Simulation summary

Within r²SCAN+rVV10, Ba2YInSe5 (Cmc21) (at 600 K) is found to have a κL along a in a single 100 nm grain of 1.3 W/m·K, a single-grain lattice thermal conductivity κl (b axis, 100 nm grain) of 0.49 W/m·K and a single-grain lattice thermal conductivity κl (c axis, 100 nm grain) of 0.60 W/m·K.
Free carriers (electrons) in hemimorphite (Zn4Si2O7(OH)2·H2O) was studied in HSE06 + SOC, where its 900 K Seebeck coefficient when doped to 1e+18 carriers per cubic centimeter equals -529 μV/K, its 900 K Seebeck coefficient when doped to 1e+19 carriers per cubic centimeter equals -333 μV/K and its 900 K Seebeck coefficient when doped to 1e+20 carriers per cubic centimeter equals -152 μV/K.